Compound  Space group  System  Theory  Remark  Result
Ag2CuAlSe4  I-4  neutral O in an interstitial position (O_i), supercell size: 32 atoms  SOGGA  -  DOS within ~0.4 eV of E_F 0.615 states/eV per atom
Co4NiCu3  R-3m  -  DFT-r2SCAN  -  DOS within ~0.4 eV of E_F 0.786 states/eV per atom; near-E_F spin polarization -66.11 %; maximum local spin moment 1.850 μ_B
SrNi2Si2  I4/mmm  -  DFT-r2SCAN  -  DOS within ~0.4 eV of E_F 0.570 states/eV per atom
La2Co7PtSi2  C2/m  -  DFT-PBEsol  -  DOS within ~0.4 eV of E_F 1.180 states/eV per atom; near-E_F spin polarization -43.12 %; maximum local spin moment 0.850 μ_B; E_mix (ref. LaPt4Si and LaCo4Si, both Cmmm) -44.16 meV/atom
ScTaFe4  F-43m  neutral Sc vacancy defect (v_Sc), supercell size: 24 atoms  SOGGA  -  DOS within ~0.4 eV of E_F 0.879 states/eV per atom; near-E_F spin polarization 1.49 %; total magnetic moment per cell 24.39 μ_B; maximum local spin moment 1.987 μ_B
Sc8C3N  R-3m  neutral H in an interstitial position (H_i), supercell size: 48 atoms  DFT-r2SCAN  -  DOS within ~0.4 eV of E_F 0.563 states/eV per atom
Hf2InTe4  P2/m  -  BLYP  -  DOS within ~0.4 eV of E_F 0.463 states/eV per atom
Ir2RhGa6  P-3m1  neutral Ir vacancy, 36-atom cell  OFR2  -  DOS within ~0.4 eV of E_F 0.429 states/eV per atom
Ta4WCr  P4/mmm  neutral Ta vacancy (next to 1 Cr, 9 Ta and 4 W), 24-atom cell  r2SCAN+rVV10  -  DOS within ~0.4 eV of E_F 0.951 states/eV per atom; near-E_F spin polarization -12.97 %; total magnetic moment per cell 2.748 μ_B; maximum local spin moment 1.774 μ_B
Pd8Al7Ga  I4/mmm  closely spaced dopants  HSEsol  -  DOS within ~0.4 eV of E_F 0.283 states/eV per atom
Ta3Nb8  C2/m  Hf substituting for Ta (Hf_Ta) (site 1 of 2), Hf doping level: 11.1%  DFT-PBEsol  -  DOS within ~0.4 eV of E_F 1.378 states/eV per atom
Ru2Al3  I4/mmm  -  MS2  -  DOS within ~0.4 eV of E_F 0.298 states/eV per atom
MoAl12  Im-3  Nb substituting for Mo (Nb_Mo), 1-in-4 replacement  HSE12s  doubtful  DOS within ~0.4 eV of E_F 0.298 states/eV per atom
Ir2Ni  Pnma  -  DFT (LDA)  -  DOS within ~0.4 eV of E_F 1.360 states/eV per atom
Sr3Pd3GaSn2  Amm2  -  DFT-r2SCAN  doubtful  DOS within ~0.4 eV of E_F 0.419 states/eV per atom; E_mix (ref. SrPdGa and SrPdSn, both P-62m) 3.322 meV/atom
Ir3RhSi4  Pm  -  DFT (LDA)  -  DOS within ~0.4 eV of E_F 0.387 states/eV per atom